DFT results

MoCl5 adsorbed on a full inhibitor layer of butylphosphonic acid (bound by BuPO3H2 + OH* → PC4H10O3* + H2O; 5.4 per nm²), less one molecule per cell, on amorphous Al₂O₃ with 7.2 OH/nm² (surface cell area 1.11 nm²) was studied in transition-state theory on optB88-vdW//r2SCAN+rVV10 (remark: not checked against measurements; one patch of a glass that a learned potential made; the reference layer relaxed to a lower form; the slab has a lower form; with estimated vibrations), where its Arrhenius activation energy of molecular desorption at 400 °C equals 1.41 eV, its log10 k_des (k_des in s⁻¹) for desorption of the intact molecule at 250 °C equals 5.8, its log10 k_des (k_des in s⁻¹) for desorption of the intact molecule at 400 °C equals 8.9 and its log10 k_des (k_des in s⁻¹) for desorption of the intact molecule at 550 °C equals 10.8.

The reaction O-H* + Hf(OiPr)4 → O-Hf(OiPr)3* + iPrOH (Hf(OiPr)4 = tetraisopropoxohafnium) at a full inhibitor layer of (dimethylamino)trimethylsilane (bound by SiMe3(NMe2) + H* → SiC3H9* + C2H7N; 2.8 per nm²), less one molecule per cell, on amorphous SiO2 with 4.1 OH per nm² (1.45 nm² cell, gas at 10 Pa) was studied in transition-state theory on optB88-vdW//r2SCAN+rVV10 (remark: not checked against measurements; crowded by its periodic images; from a constrained structure, not a true saddle; one patch of a glass that a learned potential made; the slab has a lower form; with estimated vibrations), where its Arrhenius activation energy of the reaction from the adsorbed state at 250 °C equals 0.11 eV and its log10 of the first-order rate constant for reaction of the adsorbed species, in s⁻¹, at 250 °C equals 9.8.

gaseous AsH(vinyl) (name: hydrido(vinyl)arsenic) was studied in ωB97M-V//ωB97X-D3(BJ), where its As-centred 4p character of the orbital holding the additional electron in the structurally relaxed anion equals 82 %, its C-centred 2p character of the orbital holding the additional electron in the structurally relaxed anion equals 17 % and its r_rms of the extra electron's orbital in the relaxed anion equals 2.0 Å.

Sb_Ga at the (112̄0) prismatic stacking fault in hexagonal GaN (gallium mononitride) (space group P6₃mc) (1/2[11̄01] shift, net charge 0 in units of the elementary charge) was studied in DFT-r2SCAN (remark: not checked against measurements), where its segregation energy at the site closest to the fault plane (negative = bound) equals -1.602 eV.

Within HSE06 ΔSCF on r2SCAN+rVV10 geometries, a Zr atom (in C6H18N3Zr; bonded to 3 N, and to 2 N of the surface) of the adsorbed product of the step N-H* + Zr(NMe2)4 → N-Zr(NMe2)3* + HNMe2 on β-Si₃N₄(0001) slab terminated by 6.0 NH₂ and 6.0 NH per square nanometer of surface (θ = 0.67 nm⁻²) (remark: not checked against measurements; the product may have lower forms; less sure for a transition metal in a compound) is found to have a core-level Zr 3d5/2 binding-energy shift (relative to Zr bonded to 4 N in gaseous Zr(NMe2)4) of -1.04 eV.

Within B2GP-PLYP-D3(BJ)//ωB97X-D3(BJ), the gas-phase ion-pair formation e⁻ + GaMe(hfac) → GaMe⁺ + hfac⁻ + e⁻ (hfac: hexafluoroacetylacetonato) (remark: not checked against measurements) is found to have a thermodynamic threshold (T = 0 K) of 7.11 eV.

a free-standing (111) film of 5 cation layers cut from polar orthorhombic (Pca21) HfO2 (polar axis c, with 1 × (O added as a peroxide) on each face per 45 Å² cell) was studied in r2SCAN on r2SCAN+rVV10 geometries (remark: not checked against measurements), where its parent bulk phase energy with the monoclinic (P21/c) bulk set to zero equals 61.7 meV per cation and its vacuum level on the side the polarization points toward minus that on the opposite side equals -2.52 eV.

One HF molecule in amorphous hydrogenated silicon carbide (a-SiC:H) containing 42 at.% hydrogen (Si₄₀C₄₄H₆₀ model) (at the bottleneck in one periodic cell, closest contact 1.30 Å between H of the gas and H of the glass, opening centred 1.68 Å from the nearest atom of the undisturbed structure) was studied in transition-state theory on r2SCAN+rVV10 (remark: not checked against measurements; the glass is a bond-switching model; uncertain by an order of magnitude or more; a real film may be far more permeable), where its log10 P at 200 °C for that cell (dilute-gas permeability P in mol/(m·s·Pa)) equals -18.6 and its log10 P at 400 °C for that cell (dilute-gas permeability P in mol/(m·s·Pa)) equals -17.5.

an O dangling bond (backed by two Hf) with added H near the interface of amorphous HfO2 on monolayer WS2 (1.2 Å into the amorphous HfO2 from interface 1) was studied in HSE06+D3(BJ) (remark: one site in one model; shallow levels aren't counted; a lower structure may be missing), where its charge state stable throughout the bandgap of single-layer WS₂ equals 0.00 e.

Within r2SCAN+rVV10, the reaction Si-N + HF → Si-F + H-N of one molecule with one Si-N bond in silicon-rich hydrogenated amorphous silicon nitride (SiN:H) with 13% H (modelled as Si52N56H16) (at one 1.75 Å bond picked as typical, with the attacked Si bonded to 1 H and 3 N, and the leaving N to 3 Si at angles of 108° and 125° to the bond, with the molecule beside it, before it reacts) (remark: the glass is a bond-switching model) is found to have a leaving-group distance d(Si–N_lg) at the attacked Si of 1.75 Å, a Si···F separation of the attacked centre and the guest molecule's F of 3.79 Å, a F–H distance (F from the molecule, H the transferred atom) of 0.97 Å and a distance of the transferred hydrogen atom from the leaving nitrogen atom of 4.15 Å.

Within rev-vdW-DF2, Mo(321) with adsorbed MoCl₄ (remark: this method missed its lab check; some starts fell apart, so it may be short-lived) is found to have a ΔE_ads (negative for stable adsorption) of -5.97 eV and a formation energy w.r.t. Mo(s) + HCl(g) + H₂(g) of -6.43 eV.

Al substituting for W at the unstable stacking fault for 1/2[111̄] slip on (112) in cubic W (wolfram) (space group Im3̄m) was studied in DFT-r2SCAN (remark: not checked against measurements), where its segregation energy at the site closest to the fault plane (negative = bound) equals -0.654 eV.

Within RPBE//r2SCAN+rVV10, the reaction C (adatom) + Sb (top layer) → C (top layer) + Sb (adatom) (incorporation of an adatom) on clean Si(001)-(2×1) capped with a single atomic layer of Sb (2.36 nm² supercell) (remark: not checked against measurements; a structure isn't fully relaxed; includes a rearrangement of the surface; its electronic state is in doubt) is found to have an incorporation energy (negative if favorable) of -2.07 eV.

tetragonal MoSi₂ (moly disilicide) (space group I4/mmm) (C11b-type, [001] tensile test with a constant 2 GPa hydrostatic tensile preload, lateral and shear stresses relaxed, stress and strain zeroed at the preload) was studied in DFT-r2SCAN (remark: past the first instability in r2SCAN), where its minimum acoustic wave modulus ρv_min² (10% strain in tension) equals 90.1 GPa and its minimum acoustic wave modulus ρv_min² (15% strain in tension) equals 37.0 GPa.

Within ωB97M-V//ωB97X-D3(BJ), the gas-phase dissociative electron attachment e⁻ + GeOBr → GeO + Br⁻ (remark: not checked against measurements) is found to have a thermodynamic threshold (T = 0 K) of -2.45 eV.

Within r2SCAN+rVV10, the reaction N (adatom) + Ge (top layer) → N (top layer) + Ge (adatom) (incorporation of an adatom) on clean Si(001)-2×1, with its top layer of Ge (cell area 2.36 nm²) is found to have a change in the cell's outward dipole (with N in the top layer, and the Ge atom that it displaced as an adatom nearby, from the slab with N as an adatom) of 0.07 e Å.

The etch step CHF3(g) → CF2 (near the surface, with no covalent bond to it) + F (on 1 Sn) + H (on 1 O) (CHF3 breaking its C-F bond) on bare rutile SnO₂(110) slab (cell area 1.29 nm²) was studied in r2SCAN+rVV10 (remark: not checked against measurements; sensitive to the slab's thickness), where its E(TS) − E(adsorbed reactants) equals 0.72 eV, its energy of the transition state with respect to the infinitely separated reactants equals -0.07 eV and its effective activation energy E_a,eff (greatest rise from any state to any later state) equals 0.72 eV.

An O atom (bonded to 1 In, 1 Ga and 1 Zn; 2.36 Å from the defect) at an O vacancy holding two H (charge 0; as two H on metals; the missing O was bonded to 1 In, 1 Ga and 2 Zn; nearest metals In at 1.9 Å, Zn at 2.4 Å, Zn at 2.4 Å, Ga at 2.7 Å and Zn at 3.4 Å) in amorphous indium gallium zinc oxide with an atomic ratio of In:Ga:Zn = 1:1:2 was studied in HSE06 on r2SCAN geometries (remark: such values missed their lab check; a learned potential made the glass; includes a lasting rearrangement of the glass), where its electric quadrupole coupling constant C_Q of the O-17 nucleus equals 5.52 MHz.

An ordered monolayer of the phosphonic acid C12H27O3P (R-PO(OH)2 → RPO3* + H2, R = dodecyl) on clean Ta(110) (molecular coverage 3.72 nm⁻², 2 per periodic cell) was studied in optB88-vdW on rev-vdW-DF2 geometries (remark: this kind of calculation missed its lab check; such changes were mostly too negative; noisy by about 0.05 eV), where its work function shift ΔΦ on coating equals -2.38 eV.

Within r2SCAN+rVV10, benzotriazole adsorbed on bare Cu2O(111) (molecularly adsorbed at 0.81 per nm²) is found to have a binding energy to the surface (negative if bound) of -1.91 eV.

the gas-phase reaction [Ga(NEtMe)3]2 → 2 Ga(NEtMe)3 was studied in a collision-limit estimate on PBE0-D3(BJ) (remark: not checked against measurements), where its log10 of the upper limit to the high-pressure-limit rate constant (s⁻¹) at 200 °C equals 4.3, its log10 of the upper limit to the high-pressure-limit rate constant (s⁻¹) at 300 °C equals 7.4 and its log10 of the upper limit to the high-pressure-limit rate constant (s⁻¹) at 400 °C equals 9.5.

gas-phase negative ion formation via e⁻ + ZrFCl₃ → ZrCl₃ + F⁻ was studied in ωB97M-V//ωB97X-D3(BJ) (remark: not checked against measurements), where its thermodynamic threshold (T = 0 K) equals 3.14 eV.

the reaction Ru(acac)2(CO)2* → Ru(CH3C(O)CC(CH3)O)(acac)(CO)2* + H* on Ru/Si-terminated CsCl-type RuSi(110) (acac: acetylacetonate) was studied in rev-vdW-DF2 (remark: this method missed its lab check), where its forward barrier E_a,fwd, referenced to the adsorbed reactant equals 0.98 eV and its apparent activation energy relative to the gas-phase reactant equals -0.02 eV.

P42/nmc tetragonal Hf₀.₅Zr₀.₅O₂, Ga on 6.25% of cation sites, compensating O vacancies on 1.56% of O sites (ε_xx = ε_yy = -3% referred to the polar phase's (111) plane, this phase's own lowest-energy orientation, one SQS realization, Hf₁₅Zr₁₅Ga₂O₆₃) was studied in DFT (LDA) (remark: not checked against measurements; the tetragonal cell is distorted, and is tetragonal only on average), where its shortest pseudocubic lattice parameter equals 5.026 Å, its intermediate edge length of the pseudocubic cell equals 5.039 Å and its largest of the three pseudocubic cell lengths equals 5.183 Å.